We ran B2GP-PLYP-D3(BJ)//ωB97X-D3(BJ) on the process e⁻ + TiF3(OH) → TiF3⁻ + OH (DEA, gas phase) (remark: not checked against measurements) and found that its Eth (thermochemical, 0 K) is 3.68 eV. We ran ωB97M-V without VV10//ωB97X-D3(BJ) on gaseous PHBr (name: bromohydridophosphorus) and found that its μ is 0.90 D.